Simulation summary

When a random alloy of Pd2Si0.476As0.524 in P-62m is calculated with r²SCAN, the mixing energy is -3.6 meV/atom, the interaction parameter is -0.043 eV per shared site, the density is 9.85 g/cm³ and the volume above Vegard's law is 0.1 %.

When a configurationally random alloy of BaxSr1−xO (x = 0.754) in No. 225 is calculated with r²SCAN, the mixing energy is 17.7 meV/atom, the interaction parameter is 0.191 eV per shared site, the density is 5.78 g/cm³ and the volume above Vegard's law is 0.2 %.

We ran r²SCAN+rVV10 on a configurationally random alloy of AlSb1−xAsx (x = 0.891) in No. 216 and found that its mixing energy is 11.7 meV/atom, its interaction parameter is 0.241 eV per shared site, its density is 3.80 g/cm³ and its volume above Vegard's law is -0.1 %.

We ran r²SCAN+U on a configurationally random alloy of CaVxZr1−xO3 (x = 0.25) in No. 62 and found that its mixing energy is 19.3 meV/atom, its interaction parameter is 0.516 eV per shared site, its net spin moment is 0.00 μB/atom, its density is 4.53 g/cm³ and its volume above Vegard's law is 0.6 %.

We ran r²SCAN+rVV10 on a configurationally random alloy of BxAl1−xN (x = 0.75) in No. 194 (remark: The cell didn't keep the structure that is given, since its atoms moved up to 1.1 Å from their sites, so its values are those of a distorted form) and found that its mixing energy is 213.2 meV/atom, its interaction parameter is 2.274 eV per shared site, its density is 2.58 g/cm³ and its volume above Vegard's law is -0.7 %.

We ran r²SCAN on a configurationally random alloy of Pt1−xRhx (x = 0.25) in No. 225 and found that its mixing energy is -9.2 meV/atom, its interaction parameter is -0.049 eV per shared site, its density is 19.16 g/cm³ and its volume above Vegard's law is 0.1 %.

When a random alloy of Cu2ZnSi0.5Ge0.5S4 in Pmn21 is calculated with r²SCAN, the mixing energy is 1.0 meV/atom, the interaction parameter is 0.031 eV per shared site, the density is 4.23 g/cm³ and the volume above Vegard's law is 0.0 %.

We ran r²SCAN on a configurationally random alloy of ZnSe1−xSx (x = 0.891) in No. 216 and found that its mixing energy is 3.2 meV/atom, its interaction parameter is 0.067 eV per shared site, its density is 4.28 g/cm³ and its volume above Vegard's law is -0.1 %.